{"formula": "CuIn2", "sg": "Fm-3m, cubic", "case": "at the lattice parameters of AuIn2", "xc": "PBEsol", "lowest Γ-point phonon frequency excluding acoustic modes (imaginary reported as negative) [cm-1]": 95.06}
{"formula": "ordered AlAs0.5Sb0.5", "sg": "Pmn2_1, orthorhombic", "case": "at the lattice parameters of Ga2AsSb", "xc": "PBEsol", "remark": "without LO-TO splitting", "highest-frequency Γ mode without LO–TO splitting [cm-1]": 365}